{"formula": "gaseous RhCp(C2Me2)(CO)", "case": "name: (2-butyne)(carbonyl)(cyclopentadienyl)rhodium", "xc": "ωB97M-V//ωB97X-D3(BJ)", "remark": "not checked against measurements; spin-contaminated", "VDE of the rearranged anion [eV]": 2.44}
{"formula": "gaseous MoCp(allyl)(CO)", "case": "name: (allyl)(carbonyl)(cyclopentadienyl)molybdenum", "xc": "PBE0-D3(BJ)//ωB97X-D3(BJ)", "remark": "not checked against measurements", "vertical detachment energy of the anion [eV]": 1.59}
{"formula": "gaseous CCl3I", "case": "name: trichloroiodomethane", "xc": "ωB97M-V//ωB97X-D3(BJ)", "remark": "not checked against measurements; spin-contaminated", "vertical detachment energy of the anion [eV]": 2.82}
{"formula": "gaseous WF6(SMe2)", "case": "name: (dimethyl sulfide)hexafluorotungsten", "xc": "B2GP-PLYP-D3(BJ)//ωB97X-D3(BJ)", "remark": "not checked against measurements; lacks the spin-orbit correction", "VDE (fragmented anion, loosely held together) [eV]": 3.61}
{"formula": "gaseous OsS2", "case": "name: osmium disulfide", "xc": "PBE0-D3(BJ)//ωB97X-D3(BJ)", "remark": "not checked against measurements; not a one-electron transition, so may not be a spectrum's first strong band", "vertical detachment energy of the anion [eV]": 3.09}
{"formula": "gaseous OsBr4", "case": "name: osmium tetrabromide", "xc": "CCSD(T)//ωB97X-D3(BJ)", "remark": "not checked against measurements", "vertical detachment energy of the anion [eV]": 4.26}
{"formula": "gaseous ReH3", "case": "name: rhenium trihydride", "xc": "B2GP-PLYP-D3(BJ)//ωB97X-D3(BJ)", "remark": "not checked against measurements; the ion may have a lower form", "vertical detachment energy of the anion [eV]": 1.41}
{"formula": "gaseous CrO2Br", "case": "name: bromodioxochromium", "xc": "CCSD(T)//ωB97X-D3(BJ)", "remark": "not checked against measurements", "vertical detachment energy of the anion [eV]": 4.08}
{"formula": "gaseous Ru(CO)(PMe3)", "case": "name: carbonyl(trimethylphosphine)ruthenium", "xc": "PBE0-D3(BJ)//ωB97X-D3(BJ)", "remark": "not checked against measurements", "vertical detachment energy of the anion [eV]": 0.87}
{"formula": "gaseous TaOF", "case": "name: fluorooxotantalum", "xc": "ωB97M-V//ωB97X-D3(BJ)", "remark": "not checked against measurements; spin-contaminated; lacks the spin-orbit correction", "vertical detachment energy of the anion [eV]": 1.74}
{"formula": "gaseous Fe(dmbd)(CO)2", "case": "name: dicarbonyl(2,3-dimethylbutadiene)iron", "xc": "PBE0-D3(BJ)//ωB97X-D3(BJ)", "remark": "not checked against measurements", "vertical detachment energy of the anion [eV]": 1.91}
{"formula": "gaseous Ti(OH)", "case": "name: hydroxotitanium", "xc": "r2SCAN-D4//ωB97X-D3(BJ)", "remark": "not checked against measurements", "vertical detachment energy of the anion [eV]": 0.62}
{"formula": "gaseous IrCp(SMe2)", "case": "name: (cyclopentadienyl)(dimethyl sulfide)iridium", "xc": "ωB97M-V//ωB97X-D3(BJ)", "remark": "not checked against measurements; spin-contaminated", "vertical detachment energy of the anion [eV]": 0.79}
{"formula": "gaseous VO2F", "case": "name: fluorodioxovanadium", "xc": "CCSD(T)//ωB97X-D3(BJ)", "remark": "not checked against measurements; a large triples correction", "vertical detachment energy of the anion [eV]": 2.75}
{"formula": "gaseous Mo(PF3)2", "case": "name: bis(trifluorophosphine)molybdenum", "xc": "B2GP-PLYP-D3(BJ)//ωB97X-D3(BJ)", "remark": "not checked against measurements", "vertical detachment energy of the anion [eV]": 2.12}
{"formula": "gaseous TiClI", "case": "name: chloroiodotitanium", "xc": "PBE0-D3(BJ)//ωB97X-D3(BJ)", "remark": "not checked against measurements; a ground state's spin is unsure; probably a little low, as the bonds to iodine come out too short", "vertical detachment energy of the anion [eV]": 1.71}
{"formula": "gaseous SiMe3(NCO)", "case": "name: (isocyanato)trimethylsilane", "xc": "r2SCAN-D4//ωB97X-D3(BJ)", "remark": "not checked against measurements; the ion is at best metastable", "vertical detachment energy of the anion [eV]": 1.15}
{"formula": "gaseous Mo(CNMe)", "case": "name: (methyl isocyanide)molybdenum", "xc": "CCSD(T)//ωB97X-D3(BJ)", "remark": "not checked against measurements", "vertical detachment energy of the anion [eV]": 0.97}
{"formula": "gaseous FeI", "case": "name: iron monoiodide", "xc": "ωB97M-V//ωB97X-D3(BJ)", "remark": "not checked against measurements; probably a little low, as the bonds to iodine come out too short", "vertical detachment energy of the anion [eV]": 1.94}
{"formula": "gaseous ZrCl(OMe)3", "case": "name: chlorotrimethoxozirconium", "xc": "B2GP-PLYP-D3(BJ)//ωB97X-D3(BJ)", "remark": "not checked against measurements; the ion is at best metastable", "vertical detachment energy of the anion [eV]": 1.35}
{"formula": "gaseous Ru(allyl)", "case": "name: (allyl)ruthenium", "xc": "ωB97M-V//ωB97X-D3(BJ)", "remark": "not checked against measurements; a ground state's spin is unsure; spin-contaminated; lacks the spin-orbit correction; not a one-electron transition, so may not be a spectrum's first strong band", "vertical detachment energy of the anion [eV]": 0.28}
{"formula": "gaseous InMeF(dmp)", "case": "name: (3-dimethylaminopropyl)fluoro(methyl)indium", "xc": "B2GP-PLYP-D3(BJ)//ωB97X-D3(BJ)", "remark": "not checked against measurements; the ion is at best metastable", "VDE of the rearranged anion [eV]": 0.96}
{"formula": "gaseous Ir(thd)", "case": "name: (2,2,6,6-tetramethyl-3,5-heptanedionato)iridium", "xc": "PBE0-D3(BJ)//ωB97X-D3(BJ)", "remark": "not checked against measurements; a ground state's spin is unsure; lacks the spin-orbit correction", "vertical detachment energy of the anion [eV]": 1.14}
{"formula": "gaseous NS", "case": "name: nitrogen monosulfide", "xc": "B2GP-PLYP-D3(BJ)//ωB97X-D3(BJ)", "remark": "not checked against measurements; spin-contaminated", "vertical detachment energy of the anion [eV]": 1.64}